CuAu-I ordered In<sub>0.5</sub>Ga<sub>0.5</sub>As, Ga-site Zn (Zn<sub>Ga</sub>), In and Ga in alternate (001) planes (the real alloy is mostly random), charge -1, atom: Ga with 4 As at 2.44 to 2.49 Å, 4.2 Å from the defect; HSE06 ΔSCF on r2SCAN geometries (remark: such values missed their lab check, which had only other elements; one k-point can split like atoms by about 0.3 eV); ΔBE(Ga 2p) vs. defect-free bulk -0.27 eV
amorphous InGaZnO<sub>4</sub>, Ga atom (with a share of the trapped electrons; neighbours O at 1.84, 1.84 and 1.94 Å; nearest metal Ga at 2.60 Å; 2.92 Å from the defect) at an O vacancy holding one H (charge -1; as H on metal; the missing O was bonded to 1 In, 1 Ga and 1 Zn; nearest metals Zn at 2.0 Å, In at 2.1 Å, Ga at 2.2 Å, Ga at 2.6 Å and Ga at 2.9 Å); DFT-r2SCAN (remark: such values missed their lab check; a learned potential made the glass; it may ionize in a larger cell; metals trap two of the electrons, and in HSE06 such forms are almost never as stable as charge +1); C_Q(⁷¹Ga) 26.2 MHz; EFG asymmetry parameter η 0.88
quartz (SiO<sub>2</sub>) (P3<sub>2</sub>21), Si-site Sb (Sb<sub>Si</sub>), net spin moment: 0 μB for charge +1, 1 μB for charge 0; HISS (remark: one vibration describes it poorly; such values missed their lab check); Huang–Rhys factor on the q = +1 potential energy surface, starting from the q = 0 structure 88; ħω_eff, charge state q = +1, along the +1/0 configuration coordinate 23 meV; Huang–Rhys factor on the q = 0 potential energy surface, starting from the q = +1 structure 59; ħω_eff, charge state q = 0, along the +1/0 configuration coordinate 28 meV; FWHM at 0 K of the luminescence from hole capture by a centre of charge 0 0.65 eV
a shorted capacitor of polar (Pca21) HfO2 (001) between B-ended TiB2(0001) electrodes, 8 cation planes thick, AlB2-type TiB2 strained to fit the film, abrupt single-domain model, polarization counted from cubic fluorite, planes counted from the interface that the polarization points away from; r2SCAN+rVV10 (remark: not checked against measurements); mean net Bader charge on the cations of cation layer 7 2.65 e; mean net Bader charge on the cations of cation layer 8 2.47 e
bare (110) face of molybdenum, full inhibitor layer of butylphosphonic acid (bound by BuPO3H2 → PC4H10O3* + ½ H2), in-plane cell area 1.54 nm², areal density of 5.9 molecules/nm²; r2SCAN+rVV10 (remark: this method missed its lab check on layers' densities and losses); mean reaction energy per molecule -2.82 eV; ΔE for re-adding the most weakly bound molecule to the layer -1.54 eV
bare Si(100), with buckled dimers (p(2×2)), 1.18 nm² cell; r2SCAN+rVV10; slab HOMO energy vs. vacuum -5.35 eV; slab CBM vs. vacuum -4.90 eV
outward diffusion of O at the Al/Rh-terminated RhAl(110) surface, the most weakly bound atom of an adsorbed layer of 5.3 O atoms/nm² (4 per cell), with the others left on the surface, from its most stable site up to 2.15 Å deep to that on the surface; r2SCAN+rVV10 on rescaled rev-vdW-DF2 geometries (remark: not checked against measurements); overall classical barrier height (ZPE excluded) 0.20 eV
atomic F adsorbed on Ru(0001) precovered with 7.9 SiF per nm², 1.02 nm² cell; RPBE//rev-vdW-DF2 (remark: the same calculation in rev-vdW-DF2 missed its lab check on clean surfaces; the layer has a lower arrangement that the search missed; the search may have missed a lower arrangement of the layer); E<sub>ad</sub> (negative = bound) -3.42 eV; E<sub>ads</sub> − E<sub>ads</sub>(clean surface), positive if weaker 0.32 eV
monoclinic HfO<sub>2</sub>(010) slab contacted on both sides by TiN(001), with a surplus of 3.7 O atoms nm⁻², O atom (bonded to 1 Si at 1.67 Å and 2 Hf at 2.11 to 2.28 Å; bonded to the added Si; 2.0 Å into the monoclinic HfO2(010) from the electrode's outer plane) at Si on Ti's site (0.4 Å outside the electrode's outer plane) in a stack; PBEsol ΔSCF on r2SCAN geometries (remark: atoms' shifts narrowly missed their lab check; one small model of the interface; the shift's zero is unsure by a few tenths of an eV); O 1s binding energy shift referenced to the average in defect-free monoclinic HfO<sub>2</sub>(010) at 3–5.5 Å from the metal 0.54 eV; initial-state contribution to the O 1s core-level shift relative to the average line 3 to 5.5 Å from the metal in defect-free monoclinic HfO<sub>2</sub>(010) 0.45 eV; core-hole screening contribution to the O 1s BE shift, referenced to the average over sites 3–5.5 Å from the metal in defect-free m-HfO<sub>2</sub>(010) 0.09 eV
isolated slab with 7 metal-atom layers built from bulk P21/c HfO<sub>2</sub> in the (110) orientation, bare surfaces; r2SCAN+rVV10 (remark: not checked against measurements); diagonal component of the surface stress tensor along the 5.25 Å cell edge (tension positive) -0.57 N/m; surface stress perpendicular to the 5.25 Å cell edge (tensile positive) 4.49 N/m; magnitude of the surface stress f<sub>xy</sub> (x along the 5.25 Å cell edge) 0.03 N/m
gaseous NMe2⁻, singlet, anion of: dimethylaminyl radical; ωB97X-D3(BJ); r<sub>min</sub>(C–H bond) 1.102 angstrom; longest C–H bond distance 1.132 angstrom; r(C–N) 1.415 angstrom
carbon dangling bond (three silicon neighbors) with added fluorine near the interface between SiO<sub>2</sub> and the polar faces of 4H-SiC, distance from interface 2 1.0 Å, within 4H-SiC, (000-1) C-face in contact with SiO<sub>2</sub>; DFT-HSE06 (remark: one site in one model; shallow levels aren't counted; a lower structure may be missing); q (stable for all E<sub>F</sub> in the 4H-SiC gap) 0.00 e